* SiO2/Si3N4, N atom (bonded to 3 Si at 1.67 to 1.78 Å; 2.8 Å from the defect's centre; 6.5 Å into the amorphous Si3N4 from the interface) at an N vacancy (charge +1; 4.6 Å into the amorphous Si3N4 from the interface) in a stack: PBEsol ΔSCF on HSE06 geometries (remark: atoms' shifts narrowly missed their lab check; one small model of the interface) N 1s BE shift vs. the same atom without the defect 0.14 eV, ΔEB^initial(N 1s) vs. the same atom without the defect 0.21 eV, final-state relaxation contribution to the N 1s BE shift vs. the same atom with no defect -0.07 eV
* amorphous phase of In-Ga-Zn-O with 4:2:3 cation stoichiometry, O atom (bonded to 3 In; 3.12 Å from the defect) at interstitial H (charge -1; as H on metal; nearest metals In at 1.8 Å, In at 2.0 Å, Ga at 2.8 Å, Zn at 3.3 Å and Zn at 3.4 Å): r2SCAN (remark: not checked against measurements; a learned potential made the glass; usually not the lowest form at this charge; includes a lasting rearrangement of the glass; without the cell's charged background, about 0.2 eV higher per unit of positive charge; with the core hole its sign may differ) O 1s binding energy shift in the initial-state approximation, relative to the O mean in the pristine film 0.10 eV, initial-state ΔBE(O 1s) vs. the same atom without the defect -0.19 eV
* an O vacancy with added N near the interface of amorphous Al2O3 on amorphous In3GaZn2O8, 5.2 Å into the amorphous Al2O3 from interface 1: r2SCAN (remark: one site in one model; shallow levels aren't counted) stable charge state q at EF = EV (amorphous In3GaZn2O8) 1 e, stable charge state at the CBM of amorphous In3GaZn2O8 0.00 e
* amorphous phase of In-Ga-Zn-O with 2:1:1 cation stoichiometry, O atom (bonded to 2 In and 1 Zn at 1.95 to 2.16 Å), defect-free, quenched sample 3: r²SCAN with semicore states (remark: such values missed their lab check; a learned potential made the glass) electric quadrupole coupling constant C_Q of the O-17 nucleus 2.10 MHz
* anation of [In(H2O)6]³⁺ by C3H3N2⁻ in aqueous medium to yield [In(C3H4N2)(OH)(H2O)4]²⁺ and H2O, ligand, in any protonation state: imidazole: DLPNO-CCSD(T)/CBS//B3LYP-D4 plus ωB97M-V/SMD solvation with no outer waters (remark: the same calculation in ωB97M-V/SMD missed its lab check; the method's mean absolute error on like measurements is 9.5 log units) log10 K_assoc at T = 25 °C 24.5
* bilayer of α-In2Se3-type In2S3 (fourfold side down) in AbBcA AbBcA stacking, sites lettered from the bottom, anions in capitals: r²SCAN+rVV10 (remark: not checked against measurements; rough, as the gap is nearly or fully closed; a layer's own planes slip at some shifts, so it may keep its form only by symmetry) energy relative to AbBcA BcCaB stacking 88.58 meV per unit cell, perpendicular distance between facing atomic planes of neighbouring layers 3.787 Å, dipole potential step (upper vacuum relative to lower vacuum) -3161.0 mV
* GaCl3 on hydroxylated anatase TiO2(001) with 4.7 terminal OH per nm², coverage 0.78 per nm², intact: ωB97M-V//r²SCAN+rVV10 (remark: not checked against measurements; the real surface's reconstruction is left out; counts from the monomer, though the vapour can be largely dimers) adsorption energy E_ads (negative = exothermic) -1.72 eV
* the aqueous cleavage of the Ge-Ge bond of GeHF2-GeH3 (a cluster model of germanium) by HF2⁻, 3 further explicit waters, etchant at 1 mol/L, an alternative to the lowest path found, associative path: LC-ωPBE-D3(BJ)/SMD//B3LYP-D4 (remark: this method missed its lab check; rough, as a constrained structure stands in for a saddle; ωB97M-V's barriers for Ge and SiGe are far above those from measured etch rates) overall free-energy barrier ΔG‡ (25 °C, largest climb from the reactants or any earlier minimum) 161.6 kJ mol⁻¹
* otherwise H-covered Si(001)-2×1, reaction CH3* + H* → CH4(g) (recombinative desorption) at the two atoms of one dimer (Si-CH3 and Ge-H), 2.36 nm² cell: transition-state theory on rev-vdW-DF2//r²SCAN+rVV10 (remark: r2SCAN+rVV10 missed its lab check on barriers; a higher saddle may lie on the way; other bonds change too; the surface rearranged as it relaxed) log10 of the rate coefficient for crossing the barrier, in s⁻¹, at 400 °C -3.8, log10 of the rate coefficient for crossing the barrier, in s⁻¹, at 600 °C 0.2, log10 of the rate coefficient for crossing the barrier, in s⁻¹, at 800 °C 2.7, log10 of the rate coefficient for crossing the barrier, in s⁻¹, at 1000 °C 4.4
* isolated slab with 6 metal-atom layers built from bulk P21/c Hf0.5Zr0.5O2 in the (100) orientation, Hf and Zr in alternate planes, with 1 × (O replaced by NH) on each face per 27 Å² cell: r²SCAN+rVV10 (remark: not checked against measurements) effective coordination number (ECoN) of cation layer 1, counted from the surface (average of the two surfaces) 5.6, effective coordination number (ECoN) of cation layer 2, counted from the surface (average of the two surfaces) 6.6, effective coordination number (ECoN) of cation layer 3, counted from the surface (average of the two surfaces) 6.8
* N2H4 on Rh(111) with 2.0 preadsorbed CH2CHCH2 per nm², 1.01 nm² cell: rev-vdW-DF2 shortest N–Rh bond length between adsorbate and surface 2.12 Å, N-H bond length of the adsorbed species 1.03 Å, length of the N–N bond in the adsorbed state 1.46 Å
* atomic Cl adsorbed on α-cristobalite SiO2(101) with 4.9 OCH3 per nm², coverage 0.61 per nm²: ωB97M-V//r²SCAN+rVV10 (remark: not checked against measurements; at best metastable, as a reacted form is lower in r2SCAN+rVV10) adsorption energy E_ads (negative = exothermic) -0.23 eV, energy of adsorption from half an isolated Cl2 molecule 1.02 eV
* SiClF2* → SiF2* + Cl* step on the Ni-terminated δ-Ni2Si(100) slab (axes b < a < c): RPBE//rev-vdW-DF2 barrier height from the adsorbed reactant to the transition state 0.44 eV
* oxidation of the Ge–Ge bond in the Ge model cluster GeH2(OH)-GeH3 by aqueous H2O2, 3 further explicit waters, etchant at 1 mol/L, multistep oxidation: r²SCAN-D4/SMD//B3LYP-D4 (remark: this method missed its lab check; ωB97M-V's barriers for Ge and SiGe are far above those from measured etch rates) overall free-energy barrier ΔG‡ (25 °C, largest climb from the reactants or any earlier minimum) 104.5 kJ mol⁻¹, log10 of the Eyring rate constant per bond (s⁻¹) at 25 °C and 1 M etchant -5.5
* a stack of α-In2Se3-type Ga2Se3 (fourfold side up), α-In2Se3-type Ga2Se3 (fourfold side down) and α-In2Se3-type Ga2Se3 (fourfold side down) (bottom to top) in AcBbA BaAcB AbBcA stacking, sites lettered from the bottom, anions in capitals: LDA (remark: not checked against measurements; rough, as the gap is nearly or fully closed) dipole potential step (upper vacuum relative to lower vacuum) -770.5 mV, OOP 2D polarization (positive when pointing up) -6.822 pC/m
* aqueous cleavage of the Si-O bond of SiF3-OGe(OH)3 (a cluster model of SiGe's oxide) by water (helped by H3PO4), 3 further explicit waters, etchant at 1 mol/L, an alternative to the lowest path found, associative path: LC-ωPBE-D3(BJ)/SMD//B3LYP-D4 (remark: this method missed its lab check) overall free-energy barrier ΔG‡ (25 °C, largest climb from the reactants or any earlier minimum) 49.1 kJ mol⁻¹